Crystal  Symmetry  Case  Theory  Result
Ge  P43212  -1.5% biaxial strain in the (001) plane  GGA-PBEsol  lowest zone-centre optic mode frequency (negative when imaginary) 47.12 cm⁻¹
Ag1 Br2 Rb1  R-3m  -  r²SCAN  lattice parameter a 4.439 angstrom; c 21.99 angstrom; crystal density 4.688 g cm⁻³; avg. NN distance r_NN 3.060 angstrom
Ag1 Ba2 F8 La1  I4/mmm  -  GGA-PBEsol  formation energy per atom -3.45 eV/atom
K2PdH2  I4/mmm  -  sX-LDA  calculated bandgap energy 1.46 eV